α-cristobalite SiO2(101) with 4.9 single silanols per nm², band of the symmetric N-C stretch of CH3 bonded to N (2 modes per cell) at the reacting site after the step O-H* + HfCp(NMe2)3 → O-Hf(C5H5)(NMe2)2* + HNMe2, 1.6 nm² cell / rev-vdW-DF2 (remark: the product may have lower forms) / avg. bond length (stretching bonds): 1.463 Å
a-InGaZnO4 surface at a coverage of 6.9 OH/nm², band of the O-H stretch of hydrogen-bonded OH bonded to Ga and In (one mode per cell) at the reacting site after the step O-ZrCl3* + H2O → O-ZrCl2(OH)* + HCl (earlier: ZrCl4 binds at O-H and loses Cl as HCl), computational cell 1.2 nm² in area / rev-vdW-DF2 (remark: one small patch, and a learned potential made the glass; other bonds also changed, which the equation doesn't show; the product may have lower forms) / avg. bond length (stretching bonds): 0.999 Å
clean Cu(111), band of the symmetric Cu-O stretch of O bonded to three Cu and Ru (2 modes per cell) at the reacting site after the step RuO4 → RuO3* + O*, computational cell 0.9 nm² in area / rev-vdW-DF2 (remark: the product may have lower forms) / avg. bond length (stretching bonds): 2.052 Å
β-phase Si3N4 (0001) surface with areal densities of 6.0 NH2/nm² and 6.0 NH/nm², band of the Si-N stretch of NH2 bonded to Ru and Si (mixed with the motion of the slab's own bonds; one mode per cell) at the reacting site after the step Ru(dmbd)(CO)3 → Ru(dmbd)(CO)2* + CO (dmbd = 2,3-dimethylbutadiene), computational cell 1.5 nm² in area / rev-vdW-DF2 (remark: the product may have lower forms) / avg. bond length (stretching bonds): 1.796 Å
hydroxylated (0001) surface of α-Al2O3 at a bridging OH coverage of 15.3 nm⁻², band of the symmetric Si-O stretch of O bonded to C and Si (the lower in wavenumber of 2 such; one mode per cell) at the reacting site after the step O-H* + SiPh(OMe)3 → O-SiPh(OMe)2* + MeOH, computational cell 1.4 nm² in area / rev-vdW-DF2 (remark: the product may have lower forms) / avg. bond length (stretching bonds): 1.670 Å
clean Ir(111), band of the C-H stretch of CH3 bonded to N (mixed with the antisymmetric C-H stretch of CH3 bonded to N; the higher in wavenumber of 2 such; 3 modes per cell) at the reacting site after the step Ti(NMe2)4 → Ti(NMe2)3* + NMe2*, computational cell 1.0 nm² in area / DFT (PBEsol) (remark: the product may have lower forms) / avg. bond length (stretching bonds): 1.110 Å
bare m-ZrO2(-111), band of the Mo-Cl stretch of Cl bonded to Mo (one mode per cell) at the reacting site after the step MoO2Cl2 → MoO2Cl* + Cl*, computational cell 1.3 nm² in area / DFT (PBEsol) (remark: the product may have lower forms) / avg. bond length (stretching bonds): 2.251 Å
H/Si(100)-(2×1) at 1 ML coverage (one H on each dimerized Si), band of the Si-H stretch of SiH bonded to three Si (5 modes per cell) at the reacting site before the step Si-H* + Hf(MeCp)2Me(OMe) → Si-Hf(MeCp)2(OMe)* + CH4, computational cell 1.2 nm² in area / r2SCAN+rVV10 / avg. bond length (stretching bonds): 1.493 Å / interatomic force constant along the bond axis, from the Cartesian Hessian: 16.1 eV/Å²
4H-SiC(0001) with one Si–OH bond at every outermost Si atom, band of the Si-O stretch of OH bonded to Si (the higher in wavenumber of 2 such; one mode per cell), computational cell 1.0 nm² in area / rev-vdW-DF2 (remark: an idealized termination) / avg. bond length (stretching bonds): 1.670 Å
clean W(110), band of the C-H stretch of CH3 bonded to Si and W (mixed with the antisymmetric C-H stretch of CH3 bonded to N; the higher in wavenumber of 2 such; 2 modes per cell) at the reacting site after the step SiMe3(NMe2) → SiMe3* + NMe2*, computational cell 1.1 nm² in area / rev-vdW-DF2 (remark: the product may have lower forms) / avg. bond length (stretching bonds): 1.103 Å
m-HfO2(001), aminated, with bridging NH2 and bridging OH densities of 3.8 and 3.8 per nm² respectively, band of the symmetric N-H stretch of weakly hydrogen-bonded NH2 bonded to two Hf (one mode per cell) at the reacting site after the step N-H* + MoO2Cl2 → N-MoO2Cl* + HCl, computational cell 1.1 nm² in area / rev-vdW-DF2 (remark: the product may have lower forms) / avg. bond length (stretching bonds): 1.026 Å
clean Mo(110), band of the antisymmetric Si-C stretch of CH3 bonded to Mo and Si (one mode per cell) at the reacting site after the step SiMe3(NMe2) → SiMe3* + NMe2*, computational cell 1.1 nm² in area / r2SCAN+rVV10 (remark: the product may have lower forms) / avg. bond length (stretching bonds): 1.921 Å / interatomic force constant along the bond axis, from the Cartesian Hessian: 9.9 eV/Å²
bare Au(111), band of the antisymmetric Si-C stretch of CH3 bonded to Si (mixed with the rock of CH3 bonded to Si; one mode per cell) at the reacting site after the step SiMe3(NMe2) → SiMe3* + NMe2*, 1.2 nm² cell / rev-vdW-DF2 (remark: the real surface's full reconstruction is left out; the product may have lower forms) / avg. bond length (stretching bonds): 1.884 Å
clean Rh(111), band of the symmetric Rh-O stretch of O bonded to C and three Rh (mixed with the skeletal bend at Rh bonded to O and 9 Rh; one mode per cell) at the reacting site before the step OMe* + H* → MeOH (earlier: MeOH dissociates at a bond to H), computational cell 1.0 nm² in area / r2SCAN+rVV10 / avg. bond length (stretching bonds): 2.133 Å / interatomic force constant along the bond axis, from the Cartesian Hessian: 4.4 eV/Å² / relative contribution of the named vibration to the band: 53 %
OH-terminated wurtzite ZnO(0001) (5.6 bridging OH nm⁻²), band of the Zn-O stretch of OH bonded to Zn (one mode per cell) at the reacting site after the step O-H* + HfCl4 → O-HfCl3* + HCl, computational cell 1.1 nm² in area / r2SCAN+rVV10 (remark: the slab has an unscreened polarization field; the product may have lower forms) / avg. bond length (stretching bonds): 1.917 Å / interatomic force constant along the bond axis, from the Cartesian Hessian: 9.4 eV/Å²
hydroxylated hexagonal La2O3(0001), with 10.0 OH per nm², band of the O-H stretch of hydrogen-bonded OH bonded to three La (one mode per cell) at the reacting site after the step O-H* + MoO2Cl2 → O-MoO2Cl* + HCl, 1.2 nm² cell / r2SCAN+rVV10 (remark: one of several forms of this termination; the product may have lower forms) / avg. bond length (stretching bonds): 0.965 Å / interatomic force constant along the bond axis, from the Cartesian Hessian: 48.2 eV/Å² / H···O hydrogen-bond length: 2.12 Å